compound & symmetry & method & remark & result \\
\hline
tetragonal Y$_2$Pt$_4$Al$_3$Ge & P$\bar{4}$m2 & r2SCAN & metallic, and in good metals electrons carry most of the heat & B/G 3.03; v$_l$ 4.51 km s⁻¹; S-wave velocity V$_S$ 2.16 km s⁻¹; mean sound velocity v$_m$ 2.43 km s⁻¹; Debye temperature T$_D$ 275 K; lower limit of lattice thermal conductivity 0.71 W/mK \\
tetragonal NaRh$_2$GeAs & I4mm & r2SCAN & - & unscreened Drude plasma frequency ħω_p 4.11 eV; minimum unscreened ħω_p over polarizations 3.63 eV; lowest plasmon frequency 15.72 eV; fraction of incident sunlight absorbed by an opaque specimen 49 %; fraction of daylight transmitted by a 10-nm-thick film 25 %; hyperbolic bandwidth 0.00 eV \\
tetragonal La$_2$Zn$_4$Ga$_3$Sn & P$\bar{4}$m2 & r2SCAN & - & modulus of rigidity 36.2 GPa; E-modulus 93.6 GPa; Poisson's ratio σ 0.29; D$_{calc}$ 7.06 g/cm3; K 75.5 GPa; universal anisotropy index A^U 0.26 \\
tetragonal HfTi$_2$InC & P4/mmm & r2SCAN & - & occupation n_5d per Hf atom 3.1; centre of gravity of the occupied Hf 5d states with respect to the Fermi energy -2.78 eV; occupation n_3d per Ti atom 2.8; centre of gravity of the occupied Ti 3d states with respect to the Fermi energy -2.03 eV; occupation n_5s per In atom 1.1; centre of gravity of the occupied In 5s states with respect to the Fermi energy -6.68 eV \\
tetragonal ordered BeSe$_{0.5}$S$_{0.5}$ & P$\bar{4}$m2 & r2SCAN & - & modulus of rigidity 63.1 GPa; E-modulus 153 GPa; Poisson's ratio σ 0.21; D$_{calc}$ 3.40 g/cm3; K 88.0 GPa; universal anisotropy index A^U 0.36 \\
cubic Sr$_4$P$_2$Te & Fd$\bar{3}$m & r2SCAN+rVV10 & - & V$_{zz}$(Te) 0.00 ×10²¹ V/m² \\
CsLiCdF4 & P21/m & r2SCAN & - & electron effective mass at 7° from the normal to the ab plane 0.67 m0; effective electron mass m*$_e$ (⊥ to that direction) 0.56 m0 \\
monoclinic MnV$_4$S$_8$ & C2/m & r2SCAN & - & electron effective mass 14.00 m0 \\